{"compound": "a Si dangling bond (backed by two Si and one O) with Sb in place of the Si near the interface of HfO2 on Si(001)", "system": "0.6 Å into the Si from interface 2, the lower (001) face of Si against HfO2", "method": "HSE06", "remark": "one site in one model; not checked against measurements", "passivation reaction energy (negative if exothermic) exchanging atoms with rhombohedral Sb and Si (Fermi level at mid-gap of Si) [eV]": 0.12}